Calculated properties

Q: What does CCSD(T)//ωB97X-D3(BJ) give for the gas-phase oxidative addition Ir(C2H4)Cp + NH3 → IrH(C2H4)(NH2)Cp (remark: the same calculation in ωB97M-V missed its lab check on activation energies; its basis overbinds saddles with such heavy atoms, so the barrier is probably too low)?
A: The enthalpy barrier at 298 K with respect to the free reactants on the singlet potential energy surface is -13.2 kJ mol⁻¹.

Q: What does LDA on r2SCAN+rVV10 geometries give for N_O substitutional defect at the 180° DW on (100) in tetragonal BaTiO₃ (with a and b clamped to SrTiO3, charge -1, defect at (0.5, 0.5, 0) of the non-polar parent's cell, one defect per 65 Å² of wall, wall moving held flat) (remark: not checked against measurements; may not be converged with the cell's length)?
A: The clean-wall barrier for an equal wall area is 0.350 eV.

Q: What does LAK on r2SCAN geometries give for an O atom (bonded to 1 Ga and 3 Zn; to 1 Ga and 2 Zn without the defect; 3.61 Å from the defect) at an O vacancy (charge +2; the missing O was bonded to 1 Ga and 3 Zn; nearest metals Zn at 2.3 Å, Zn at 2.4 Å, Ga at 2.7 Å, Zn at 2.7 Å and Zn at 3.2 Å) in Ga-Zn-O in the amorphous phase (Ga:Zn at. ratio 1:5) (remark: such values missed their lab check; a learned potential made the glass; the sign means little, as η is near 1)?
A: The C_Q(¹⁷O) is -3.09 MHz.

Task: estimate the HISS result for an N dangling bond (backed by two Si) near the interface of Si4O5N2 on Si(001) (4.5 Å into the amorphous Si4O5N2 from interface 2) (remark: one site in one model; shallow levels aren't counted).
Answer: equilibrium charge state for any Fermi level position in the Si gap -1 e

Q: What does harmonic transition-state theory on r2SCAN+rVV10//rev-vdW-DF2 give for the reaction CH2OH* → CHOH* + H* on Ru(0001) (remark: the same calculation in rev-vdW-DF2 missed its lab check on barriers)?
A: The decadic logarithm of the forward rate coefficient in s⁻¹ at 200 °C is 11.1, the decadic logarithm of the forward rate coefficient in s⁻¹ at 300 °C is 11.5, the decadic logarithm of the forward rate coefficient in s⁻¹ at 400 °C is 11.7 and the log₁₀(k_−1/s⁻¹), reverse step, per site with θ = 1 for each reacting adsorbate, T = 300 °C is 8.1.

Q: What does r2SCAN+rVV10 give for acetic acid adsorbed on bare wurtzite ZnO(10-10) (coverage 0.75 per nm², reacted: split into C2H3O2 (on Zn) and H (on O), 1 O-H bond opened)?
A: The ΔEc,nl on adsorption (nonlocal dispersion term) is -0.22 eV.

Task: estimate the r2SCAN+rVV10 result for the antipolar Pbca phase of ZrO₂ with 6.25% of the cations replaced by Al, another 3.12% by Ge and 1.56% of the O atoms removed for charge compensation (stress-free, one quasi-random Zr29Al2GeO63 cell).
Answer: O effective coordination number 3.3 and average first-shell bond length of O 2.114 angstrom

Q: What does PBEsol ΔSCF on r2SCAN+rVV10 geometries give for a Cl atom (in Cl4Ta; bonded to Ta, and to Hf of the surface; Cl-Ta 2.49 Å, Cl-surface Hf 2.59 Å) of the adsorbed product of the step O-H* + TaCl5 → O-TaCl4* + HCl on monoclinic HfO₂(1̄11) hydroxylated to 2.3 bridged and 2.3 terminal OH groups/nm² (coverage 0.76 per nm²) (remark: its lab check passed, but had no case like this; the product may have lower forms)?
A: The Cl 2p3/2 XPS binding energy referred to the vacuum level of the surface before adsorption and calibrated to a single measured peak is 204.11 eV.

Task: estimate the DFT (r2SCAN) result for Zr on Sc's site in cubic Sc2O3 [Ia-3] (in its lowest form at each charge) (remark: not checked against measurements).
Answer: relaxation volume (charge state -1, electron reservoir at the VBM) 6.3 Å^3, trace of the relaxation volume tensor for q = -1, EF at the CBM 5.0 Å^3, lowest (most negative or least positive) strain derivative of the formation energy among defect orientations, (001) biaxial tension, charge state -1, Fermi level at the valence band maximum -83 meV/%, maximum dE_f/dε over defect orientations for biaxial tensile strain in the (001) plane, q = -1, EF at the VBM -73 meV/%, rate of change of the formation energy with uniaxial-stress tensile strain along [110], q = -1, Fermi energy at the valence band edge, lowest value over orientations -57 meV/% and maximum strain derivative of the defect formation energy over orientations, uniaxial tension along [110], charge state -1, Fermi level at the VBM -6 meV/%

Task: estimate the ωB97M-V//r2SCAN+rVV10 result for tricarbonyl(2,3-dimethylbutadiene)ruthenium adsorbed on amorphous Al2O3 with 7.2 OH per nm² (coverage 0.90 per nm², intact) (remark: not checked against measurements; one small patch, and a learned potential made the glass; the surface is metastable, as it has a lower form).
Answer: adsorption energy E_ads (negative = exothermic) -1.01 eV

Q: What does r2SCAN+rVV10//rev-vdW-DF2 give for the reaction SiCl4* → SiCl3* + Cl* on Co/Si-terminated CoSi2(110) (remark: the same calculation in rev-vdW-DF2 missed its lab check; the saddle is mainly another motion than the bond's breaking)?
A: The transition-state energy relative to the adsorbed reactant is 0.60 eV and the apparent activation barrier, referenced to the gas-phase reactant is 0.09 eV.

Q: What does transition-state theory on RPBE//r2SCAN+rVV10 give for the reaction H* + Cl* → HCl(g) (recombinative desorption) at the two atoms of one dimer (Ge-H and Sn-Cl) on otherwise H-covered Ge(001) with a (2×1) reconstruction (2.56 nm² cell) (remark: r2SCAN+rVV10 missed its lab check on barriers; the products lie above the transition state)?
A: The decadic logarithm of the kinetic constant for passing over the barrier, k in s⁻¹, at 300 °C is 0.6, the decadic logarithm of the kinetic constant for passing over the barrier, k in s⁻¹, at 400 °C is 2.4 and the decadic logarithm of the kinetic constant for passing over the barrier, k in s⁻¹, at 500 °C is 3.8.

Task: estimate the rev-vdW-DF2//r2SCAN+rVV10 result for the reaction 1/2 H2(g) → H(surface) on initially bare NiAl(110), after adsorbing 4.3 H per nm² (0.92 nm² cell) (remark: r2SCAN+rVV10 missed its lab check).
Answer: mean ΔE_rxn from zero up to this coverage -0.30 eV and average reaction energy from 1.1 per nm² to this coverage -0.30 eV

Task: estimate the r2SCAN+rVV10 result for w-Al₀.₇₅Sc₀.₂₅N with 8.33% P on the anion sublattice (stress-free, one quasi-random Al36Sc12P4N44 cell) (remark: this method missed its lab check).
Answer: high-frequency relative permittivity ε∞ perpendicular to c 5.30 and electronic contribution-only relative permittivity ε∞,33, 3 ∥ c 5.71

Task: estimate the DFT (r2SCAN) result for an H atom (neighbours Zn at 1.66 Å (which has 3 O), Zn at 1.67 Å (3 O); nearest O at 2.69 and 2.73 Å) at an O vacancy holding one H (charge +1; as H on metal; the missing O was bonded to 1 Ga and 2 Zn; nearest metals Zn at 1.7 Å, Zn at 1.8 Å, Ga at 2.6 Å, Zn at 3.1 Å and Ga at 3.2 Å) in amorphous multicomponent oxide with In, Ga and Zn cations in a mole ratio of 1:1:2 (remark: such values missed their lab check, which had only other elements; a learned potential made the glass).
Answer: ²H quadrupole coupling C_Q (eQV_zz/h) 0.062 MHz and EFG asymmetry parameter η 0.47

Task: estimate the BEEF-vdW on rescaled rev-vdW-DF2 geometries result for inward diffusion of O at the ferromagnetic Ni(111) surface (2.1 O atoms/nm², from its most stable site up to 2.15 Å deep to that 2.15 to 4.3 Å deep).
Answer: overall energy barrier without zero-point correction 1.62 eV

Task: estimate the PBEsol on HSE06 geometries result for the Fᵢ–Vac_Si center in Si (silicon) (charge 0, spin 1/2, about Cs symmetry, nucleus: Si with 4 Si at 2.35 to 2.36 Å, 3.74 Å from the atom with the most spin, mean of 2 alike).
Answer: ∫(ρ↑ − ρ↓) dV over the atom's Voronoi cell 0.031 electrons

Task: estimate the HSE06-D3//r2SCAN+rVV10 result for atomic N adsorbed on α-cristobalite SiO2(101) with 4.9 Si-CH3 per nm² (coverage 0.61 per nm²) (remark: not checked against measurements; at best metastable, as a reacted form is lower in r2SCAN+rVV10).
Answer: adsorption energy E_ads (negative = exothermic) -0.06 eV and adsorption energy relative to ½ N₂ 4.85 eV

Task: estimate the DFT (r2SCAN) result for polar Pca2₁ ZrO₂ containing Lu on 6.25% of cation sites together with compensating O-site vacancies on 1.56% of O sites (stress-free, one quasi-random Zr30Lu2O63 cell, uniform polarization reversal with oxygen crossing the cation planes, through Pbcm) (remark: not checked against measurements).
Answer: polarisation switching barrier 147.9 meV per formula unit, energy difference between the reversed and initial states at fixed dopant positions 2.0 meV per formula unit and half of the polarisation reversal 2P_s along the c-axis 67.6 μC/cm2

Task: estimate the PBEsol ΔSCF on r2SCAN+rVV10 geometries result for a surface Zn atom (bonded to 4 O; 2.5 Å below the adsorbate-free surface's top heavy atom) beside the adsorbed product of the step O-AlMe2* + H2O → O-AlMe(OH)* + CH4 (earlier: AlMe3 monomer binds at O-H and loses Me as CH4) on OH-terminated amorphous InGaZnO₄ (6.9 OH nm⁻²) (coverage 0.86 per nm²) (remark: its lab check passed, but had no case like this; one small patch, and a learned potential made the glass; the surface is metastable, as it has a lower form; the product may have lower forms).
Answer: Zn 2p3/2 BE shift from the substrate signal 0.15 eV

Q: What does DFT (r2SCAN) give for the C11b WSi2(110) / 7 atomic planes of Ta-terminated rock-salt TaN(111) / C11b WSi2(110) junction (listed from the bottom up, matched at 3:7:3 surface cells, strained by up to 3.4%, each crystal's close-packed rows turned from the last one's by 19° then 19°) (remark: an idealized interface; a lower structure may exist)?
A: The sum of net atomic Bader charges in the bottom WSi₂ per unit area is -3.9 e/nm², the net Bader charge of the TaN normalised by interface area is 7.8 e/nm² and the net charge per unit area of the upper WSi₂ from Bader analysis is -3.9 e/nm².

Q: What does r2SCAN+rVV10//rev-vdW-DF2 give for SiFI3* dissociation to SiFI2* + I* over the Ru/Si-terminated CsCl-type RuSi(110) slab (remark: the same calculation in rev-vdW-DF2 missed its lab check; the saddle is mainly another motion than the bond's breaking)?
A: The transition-state energy relative to the adsorbed reactant is 0.08 eV and the apparent activation barrier, referenced to the gas-phase reactant is -1.12 eV.

Q: What does harmonic transition-state theory on r2SCAN+rVV10//rev-vdW-DF2 give for the reaction Ti(CH3C(CH2)CH3)F3* → TiF3* + CH3C(CH2)CH3* on Al-terminated Al3Ti(110) (remark: the same calculation in rev-vdW-DF2 missed its lab check on barriers; may include the slab's own magnetism; no saddle was found on the path)?
A: The decadic logarithm of the forward rate coefficient in s⁻¹ at 200 °C is 9.0, the decadic logarithm of the forward rate coefficient in s⁻¹ at 300 °C is 10.3, the decadic logarithm of the forward rate coefficient in s⁻¹ at 400 °C is 11.3 and the log₁₀(k_−1/s⁻¹), reverse step, per site with θ = 1 for each reacting adsorbate, T = 300 °C is 11.6.

Q: What does PBE0-D3(BJ)/SMD//B3LYP-D4 give for the breaking of the Si-N bond by HF₂⁻(aq) in SiN_x modeled as the cluster SiH(OH)₂-NHSiH₃ (3 further explicit waters, etchant at 1 mol/L, associative path) (remark: this method missed its lab check)?
A: The free energy of the pre-reaction complex with respect to the isolated reactants at 25 °C is 10.5 kJ mol⁻¹, the ΔG‡(TS1) vs. separated reactants (Si–F formation, 25 °C) is 50.0 kJ mol⁻¹, the Gibbs free energy at 25 °C of adduct intermediate Int1 referenced to the infinitely separated reactants is 33.0 kJ mol⁻¹, the relative Gibbs energy of TS2 (2 H transfers, 25 °C, separated reactants = 0) is 53.2 kJ mol⁻¹, the ΔG of the second intermediate vs. separated reactants (adduct, 25 °C) is 1.4 kJ mol⁻¹ and the Gibbs energy ΔG of the post-reactive complex relative to the reactants at infinite separation (25 °C) is -24.6 kJ mol⁻¹.

Q: What does RPBE give for iron diffusion in bulk face-centered cubic copper (remark: the same calculation in r2SCAN missed its lab check)?
A: The excess energy of Fe on a substitutional site over the most favorable Fe configuration there is 0.00 eV and the ΔE(Fe_Cu–V_Cu) vs. the lowest-energy Fe configuration there is 0.99 eV.

Q: What does DFT-PBEsol give for fluorite-type AuGa₂ (r2SCAN structure)?
A: The ρλ at constant λ is 10.3 ×10⁻¹⁶ Ω m².

Q: What does DFT (r2SCAN) give for the Scᵢ defect in ScSi (scandium monosilicide) [Cmcm] (remark: not checked against measurements; uses lower magnetic states in which it wasn't relaxed)?
A: The ΔVm along a is 5.2 Å^3, the attempt frequency for hops along the a axis (Vineyard theory) is 2.9 THz and the absolute value of the saddle-point imaginary phonon frequency for diffusion along a is 2.3 THz.

Q: What does RPBE give for Ni substituting for Al at the coincidence interface of NiAl(110) with bcc Ta(110) (one antisite atom per 0.70 nm², matched at 2:3 surface cells, rotated by 0°, Ta strained by 0.1% and 0.1%) (remark: the same calculation in r2SCAN missed its lab check; an idealized interface, with no sites tried inside the Ta; the conductor would break within itself first)?
A: The antisite-induced change in W_sep per atom, Rice–Wang thermodynamic model, antisite on the NiAl fracture surface (negative if embrittling) is 0.33 eV.

Q: What does RPBE on rescaled rev-vdW-DF2 geometries give for In in place of one Si atom in the top plane of the Si-terminated MnP-type RhSi(011) surface (axes b < a < c) (remark: the same calculation in rev-vdW-DF2 missed its lab check on pure metals)?
A: The formation energy of substitutional In at the Si site relative to InH₃(g) − 3/2 H₂(g) and Si(s) is -1.17 eV and the impurity segregation energy, E(this site) − E(same site type 4.2 Å deep) is -1.60 eV.

Q: What does ωB97M-V//r2SCAN+rVV10 give for the reaction C5H7O2* + H2O → Hacac + OH* at a full inhibitor layer of acetylacetone (enol) (bound by Hacac + NH2* → C5H7O2* + NH3; 3.4 per nm²) on a-Si₃N₄ surface bearing 4.3 NH₂ groups and 4.3 NH groups per nm² (1.16 nm² cell) (remark: r2SCAN+rVV10 missed its lab check on layers' densities and losses; its edge-sharing tetrahedra may be unusually reactive; one patch of a glass that a learned potential made; the slab has a lower form)?
A: The ΔE, separated reactants → adsorbed products is -0.61 eV, the energy of the separated products relative to the separated reactants is 0.03 eV and the by-product desorption energy is 0.64 eV.

Q: What does PBEsol on r2SCAN+rVV10 geometries give for a freestanding anatase (I41/amd) TiO₂ (001) slab with 6 cation layers (2×2 cell, with 1 × (O replaced by 2 F) on each face per 57 Å² cell) (remark: not checked against measurements)?
A: The E_surf (mean of both faces, relative to the crystal and free HF and H2O at 0 K) is 0.5 J/m2, the E_sub per substitution of 2 F for one O on the pristine slab, using HF and producing H₂O (negative when energetically favoured) is -2.089 eV and the magnitude of the vacuum-level offset between the two faces is 0.00 eV.

Q: What does DD-PBE0 give for hydrogen interstitial (H_i) in amorphous In-Zn oxide with In:Zn = 5:1 (Fermi level at the conduction band minimum, against ½H2) (remark: a learned potential made the glass; not checked against measurements)?
A: The standard deviation over samples of the formation energy at the most stable site, charge +1 is 0.06 eV and the standard deviation σ over samples of the formation energy E_f(q = -1) at each sample's most stable site, with q = -1 limited to hydride geometries is 0.13 eV.